Computed values

Task: estimate the r2SCAN+rVV10+SOC result for MoCo2 (space group Cmcm) (at 5 GPa).
Answer: calculated band gap 0.00 eV